DFT results

- Ge, cobalt substitutional (Co(Ge)), at the measured lattice, charge -2, spin 3/2, about Td symmetry, nucleus: Ge with 4 Ge at 2.44 to 2.46 Å, 3.97 Å from the atom with the most spin, mean of 12 alike: PBEsol on HSE06 geometries (remark: the isotropic part lacks core polarization) isotropic ⁷³Ge hyperfine coupling a -5.24 MHz, axial ⁷³Ge hyperfine coupling b (A∥ = a + 2b) -0.32 MHz
- fluorine-passivated α-Al2O3(0001) with 10.2 fluorine atoms per nm², ligand transfer F* + BCl3 → Cl* + BFCl2, which hands Cl to a top Al atom (originally bonded to 2 O and 2 F; already with 1 Cl in place of as many F), 1.37 nm² surface cell: r2SCAN+rVV10 (remark: the saddle may be that of another motion; the starting surface has a lower form) zero-point correction to the activation barrier (from the adsorbed state) 0.00 eV, zero-point correction to the transition-state energy (relative to the separated reactants) 0.02 eV
- c-BN, platinum substituting for boron (Pt(B)): r2SCAN with HSE06 band edges (remark: such peaks were too low in GaN) emission peak if radiative (hole capture at charge -1) 3.28 eV
- 7 atomic planes of B1 TaN(111), N-terminated, between CsCl-type RuAl(110) electrodes, bottom/middle/top, surface cell ratio 8:12:8, ε_max = 3%, in-plane rotation of close-packed rows between adjacent crystals 7° (lower interface), 7° (upper interface): r2SCAN (remark: an idealized interface; a layer is distorted or partly rebuilt) interlayer spacing (between the lower RuAl and the TaN) 2.86 Å, shortest Al-N distance (between the lower RuAl and the TaN) 3.08 Å, shortest Ru-N distance (between the lower RuAl and the TaN) 3.30 Å